Calculated properties

- gaseous Ru(CO)(PF3)⁺, doublet, cation of: carbonyl(trifluorophosphine)ruthenium: ωB97X-D3(BJ) zero point energy (ZPE) 0.538 eV, harmonic wavenumber of the lowest-frequency vibration 31 1/cm, max. harmonic vib. freq. 2216 1/cm
- gaseous YCp2⁻, singlet, anion of: bis(cyclopentadienyl)yttrium: ωB97X-D3(BJ) zero point energy (ZPE) 4.538 eV
- gaseous ZnCl(hmds), name: (bis(trimethylsilyl)amido)chlorozinc: ωB97X-D3(BJ) zero point energy (ZPE) 6.295 eV
- gaseous InCp⁺, doublet, cation of: (cyclopentadienyl)indium: ωB97X-D3(BJ) zero point energy (ZPE) 2.184 eV
- gaseous Zr(OEt)3, name: triethoxozirconium: ωB97X-D3(BJ) zero point energy (ZPE) 5.734 eV
- gaseous SiMe2(NHtBu)⁺, singlet, cation of: (tert-butylamido)dimethylsilicon: ωB97X-D3(BJ) zero point energy (ZPE) 5.856 eV
- gaseous NiBr(NH2)⁺, doublet, cation of: amidobromonickel: ωB97X-D3(BJ) (remark: a ground state's spin is unsure) zero point energy (ZPE) 0.673 eV, harmonic wavenumber of the lowest-frequency vibration 40 1/cm, max. harmonic vib. freq. 3532 1/cm
- gaseous In(SH)⁺, doublet, cation of: (sulfanyl)indium: ωB97X-D3(BJ) zero point energy (ZPE) 0.221 eV
- gaseous AlMe2Ph, name: dimethyl(phenyl)aluminium: ωB97X-D3(BJ) zero point energy (ZPE) 4.424 eV
- gaseous CHFI2⁺, doublet, rearranged, cation of: fluorodiiodomethane: ωB97X-D3(BJ) zero point energy (ZPE) 0.538 eV, harmonic wavenumber of the lowest-frequency vibration 148 1/cm, max. harmonic vib. freq. 3188 1/cm
- gaseous PO2⁻, singlet, anion of: phosphorus dioxide: ωB97X-D3(BJ) zero point energy (ZPE) 0.175 eV
- gaseous Hf(SH)4⁺, doublet, cation of: tetrakis(sulfanyl)hafnium: ωB97X-D3(BJ) zero point energy (ZPE) 0.972 eV
- gaseous ScH(vinyl)2⁻, doublet, rearranged, anion of: hydridodivinylscandium: ωB97X-D3(BJ) zero point energy (ZPE) 2.266 eV
- gaseous TiEtCl3, name: trichloro(ethyl)titanium: ωB97X-D3(BJ) zero point energy (ZPE) 1.871 eV
- gaseous ZnPh, name: phenylzinc: ωB97X-D3(BJ) zero point energy (ZPE) 2.454 eV
- gaseous S(OH)2, name: dihydroxosulfur: ωB97X-D3(BJ) zero point energy (ZPE) 0.812 eV, harmonic wavenumber of the lowest-frequency vibration 359 1/cm, max. harmonic vib. freq. 3814 1/cm
- gaseous CaMe2⁻, doublet, anion of: dimethylcalcium: ωB97X-D3(BJ) zero point energy (ZPE) 1.749 eV
- gaseous Ni(OMe)⁺, triplet, cation of: methoxonickel: ωB97X-D3(BJ) zero point energy (ZPE) 1.096 eV, harmonic wavenumber of the lowest-frequency vibration 89 1/cm, max. harmonic vib. freq. 3152 1/cm
- gaseous ReOF4⁻, singlet, anion of: tetrafluorooxorhenium: ωB97X-D3(BJ) zero point energy (ZPE) 0.314 eV, harmonic wavenumber of the lowest-frequency vibration 62 1/cm, max. harmonic vib. freq. 1102 1/cm
- gaseous SiMe3(nPr), name: trimethyl(propyl)silane: ωB97X-D3(BJ) zero point energy (ZPE) 5.606 eV
- gaseous BiCl3⁺, doublet, cation of: bismuth trichloride: ωB97X-D3(BJ) zero point energy (ZPE) 0.088 eV
- gaseous SnMe2(OH)2, name: dihydroxodimethyltin: ωB97X-D3(BJ) zero point energy (ZPE) 2.682 eV
- gaseous CF3NF2⁺, doublet, cation of: pentafluoromethylamine: ωB97X-D3(BJ) zero point energy (ZPE) 0.650 eV, harmonic wavenumber of the lowest-frequency vibration 42 1/cm, max. harmonic vib. freq. 1490 1/cm
- gaseous MoO2MeCl, name: chloro(methyl)dioxomolybdenum: ωB97X-D3(BJ) zero point energy (ZPE) 1.196 eV, harmonic wavenumber of the lowest-frequency vibration 131 1/cm, max. harmonic vib. freq. 3166 1/cm
- gaseous WCp(CO)2⁺, singlet, cation of: dicarbonyl(cyclopentadienyl)tungsten: ωB97X-D3(BJ) (remark: a ground state's spin is unsure) zero point energy (ZPE) 2.782 eV
- gaseous TaHF2, name: difluorohydridotantalum: ωB97X-D3(BJ) (remark: a ground state's spin is unsure) zero point energy (ZPE) 0.258 eV
- gaseous Al(NEt2)2⁻, singlet, anion of: bis(diethylamido)aluminium: ωB97X-D3(BJ) zero point energy (ZPE) 7.544 eV
- gaseous SnMe2(OMe)2⁺, doublet, cation of: dimethoxodimethyltin: ωB97X-D3(BJ) zero point energy (ZPE) 4.183 eV
- gaseous Sn(OtBu)⁻, triplet, anion of: (tert-butoxo)tin: ωB97X-D3(BJ) zero point energy (ZPE) 3.387 eV
- gaseous Ga(NH2)3, name: triamidogallium: ωB97X-D3(BJ) zero point energy (ZPE) 2.069 eV
- gaseous HfCl3(OCH2CF3), name: trichloro(2,2,2-trifluoroethoxo)hafnium: ωB97X-D3(BJ) zero point energy (ZPE) 1.398 eV
- gaseous CrCl2, name: chromium dichloride: ωB97X-D3(BJ) zero point energy (ZPE) 0.057 eV